Crystal	Space group	Method	Result	measured
O12 Pt1 S4 Zn15	Cm, #8	DFT (r2SCAN)	ρ 5.72 g/cm³; ΔE vs. competing phases 133 meV per atom; E_coh 3.59 eV/atom	-
Fe2Pd6Cu	Fmmm	DFT (r2SCAN)	ρ 10.64 g/cm³; ΔE vs. competing phases -2 meV per atom; E_coh 4.37 eV/atom; density of states at the Fermi level 0.55 per eV per atom	-
rocksalt yttrium monotelluride	Fm-3m, #225	r2SCAN+rVV10	ρ 6.22 g/cm³; ΔE vs. competing phases 35 meV per atom; E_coh 4.97 eV/atom; density of states at the Fermi level 0.56 per eV per atom	-
Ca1 P3 Pd4	Pnma, #62	DFT (r2SCAN)	ρ 6.74 g/cm³; ΔE vs. competing phases 145 meV per atom; E_coh 4.21 eV/atom; density of states at the Fermi level 0.60 per eV per atom	-
O2 Pb1 Sr1	C2/c, #15	DFT (r2SCAN)	ρ 7.62 g/cm³; ΔE vs. competing phases 26 meV per atom; E_coh 4.66 eV/atom	-
BaCdGeTe4	Ama2	DFT (r2SCAN)	ρ 5.25 g/cm³; ΔE vs. competing phases 7 meV per atom; E_coh 3.11 eV/atom	-
Pb1 Sb4 Te7	P-3m1, #164	optB86b-vdW	ρ 6.69 g/cm³; ΔE vs. competing phases 2 meV per atom	-
Mg1 N24 V47	Cm, #8	DFT (r2SCAN)	ρ 6.13 g/cm³; ΔE vs. competing phases 16 meV per atom; E_coh 5.74 eV/atom; density of states at the Fermi level 0.49 per eV per atom	-
Al4 C4 Zr1	P-3m1, #164	DFT (PBEsol)	ρ 3.89 g/cm³; ΔE vs. competing phases 24 meV per atom; density of states at the Fermi level 0.15 per eV per atom	-
AuCu3-type YIn3	-	DFT (LDA)	ρ 7.84 g/cm³; ΔE vs. competing phases -99 meV per atom; density of states at the Fermi level 0.49 per eV per atom	-
aluminum nitride	F-43m, #216	DFT (r2SCAN)	ρ 3.26 g/cm³; E_coh 5.80 eV/atom	AlN (P63mc): cohesive energy 5.7883 eV per atom (enthalpy of atomisation at 298.15 K); AlN (wurtzite, P63mc): density 3.23 g/cm³ (300 K)
Bi1 Te1 Ti3	P4/nmm, #129	DFT (r2SCAN)	ρ 6.46 g/cm³; ΔE vs. competing phases 129 meV per atom; E_coh 4.08 eV/atom; density of states at the Fermi level 0.68 per eV per atom	-
Fe64NiSi63	Pm-3m	DFT (r2SCAN)	ρ 6.92 g/cm³; ΔE vs. competing phases 12 meV per atom; E_coh 4.93 eV/atom; density of states at the Fermi level 0.12 per eV per atom	-
Ca2 O4 Ti1	P4_122, #91	DFT (r2SCAN)	ρ 3.37 g/cm³; E_coh 6.21 eV/atom	-
Al2 P1 Sb1	I-42d, #122	DFT (r2SCAN)	ρ 3.49 g/cm³; ΔE vs. competing phases 39 meV per atom; E_coh 3.75 eV/atom	-
Mn5Fe	Cmmm	DFT (r2SCAN)	ρ 6.77 g/cm³; ΔE vs. competing phases 35 meV per atom; E_coh 3.43 eV/atom; density of states at the Fermi level 0.50 per eV per atom	-
Pd5ZnSe	P4/mmm	DFT (r2SCAN)	ρ 10.25 g/cm³; ΔE vs. competing phases -15 meV per atom; E_coh 3.83 eV/atom; density of states at the Fermi level 0.25 per eV per atom	-
Fe4 Si1	I4/m, #87	DFT (r2SCAN)	ρ 7.19 g/cm³; ΔE vs. competing phases 61 meV per atom; E_coh 4.79 eV/atom; density of states at the Fermi level 0.47 per eV per atom	-
B-type yttrium oxide	-	DFT (r2SCAN)	ρ 5.45 g/cm³; ΔE vs. competing phases 34 meV per atom; E_coh 7.19 eV/atom	density 5.41 g/cm³ (monoclinic, theoretical (X-ray) density); Y2O3 (cubic, Ia-3): cohesive energy 7.27 eV per atom (atomization enthalpy at 298 K, thermochemical cycle)
TbMgCo4	F-43m	DFT (r2SCAN)	ρ 8.06 g/cm³; ΔE vs. competing phases 22 meV per atom; density of states at the Fermi level 1.06 per eV per atom	-
SrZrO3	Pnma	DFT (r2SCAN)	ρ 5.42 g/cm³; ΔE vs. competing phases -38 meV per atom; E_coh 6.79 eV/atom	density 5.48 g/cm³
BaTiN2	P4/nmm	DFT (r2SCAN)	ρ 5.54 g/cm³; ΔE vs. competing phases -117 meV per atom; E_coh 5.59 eV/atom	-
C1 Zr3	R-3m, #166	DFT (PBEsol)	ρ 6.53 g/cm³; ΔE vs. competing phases 77 meV per atom; density of states at the Fermi level 0.98 per eV per atom	-
Al4 Lu2 Rh1 Si2	I4/mmm, #139	DFT (r2SCAN)	ρ 6.36 g/cm³; ΔE vs. competing phases -9 meV per atom; E_coh 4.93 eV/atom; density of states at the Fermi level 0.25 per eV per atom	-